Within r2SCAN+rVV10, single Cd atom on freestanding 1T-ZrS<sub>2</sub> monolayer with one S vacancy in the top S layer (remark: this method missed its lab check) is found to have a binding energy (at its deepest site, against the free atom, positive if bound) of 1.17 eV, an energy relative to the free atom (at the transition state for passing through) of 1.99 eV, an energy relative to bulk Cd (at its deepest site) of 0.15 eV, an energy relative to bulk Cd (at the transition state for passing through) of 3.32 eV, an energy relative to an adatom on the pristine sheet (at its deepest site) of -0.87 eV and an energy relative to an adatom on the pristine sheet (at the transition state for passing through) of 2.29 eV.
Within PBE0-D3(BJ)/SMD//B3LYP-D4, the aqueous cleavage of the Si-B bond of SiH2(OH)-BH3⁻ (a cluster model of boron-doped silicon) by acid hydrolysis with H3O⁺ (adduct-free direct pathway, 1 M etchant, 3 added explicit waters) (remark: this method missed its lab check; probably too high, as the hydronium must stay beside the bond) is found to have a Gibbs energy of the reactant complex relative to the separated reactants (25 °C) of 11.6 kJ/mol, a Gibbs energy of the first transition state relative to the separated reactants (H transfer, 25 °C) of 63.2 kJ/mol, a Gibbs energy of the intermediate relative to the separated reactants (with the bond whole, 25 °C) of 3.1 kJ/mol, a Gibbs energy of the second transition state relative to the separated reactants (Si-O forms and Si-B breaks, 25 °C) of 20.4 kJ/mol and a Gibbs energy of the product complex relative to the separated reactants (25 °C) of -56.0 kJ/mol.
One triplet O2 molecule in amorphous Zr2Al2O7 (at one cell's bottleneck, in a ring of 3 Al, 3 Zr and 6 O atoms, centred 0.66 Å from the nearest atom of the undisturbed glass, closest contact O to Zr 2.18 Å) was studied in r2SCAN+rVV10 (remark: not checked against measurements; a learned potential made the glass; bonds of the glass change; the search can miss sites where the gas takes an electron or reacts; for the intact gas, which may also react with the glass), where its barrier to permeation (highest point of the easiest path through the glass, relative to the free gas) equals 3.06 eV, its barrier to diffusion (highest point of the easiest path through the glass, relative to the lowest site) equals 2.32 eV and its zero-point correction to the barrier to permeation equals 0.05 eV.
Within HSE06-D3(BJ)//r2SCAN+rVV10, the reaction O-H* + Ti(OEt)4 → O-Ti(OEt)3* + EtOH (first ligand exchange) on hydroxylated α-cristobalite SiO<sub>2</sub>(101) (single silanols, 4.9 OH/nm²) (simulation box cross-sectional area: 1.63 nm2) is found to have a lowest unoccupied level of the slab (after the step, with any gaseous product gone, relative to vacuum) of -2.11 eV.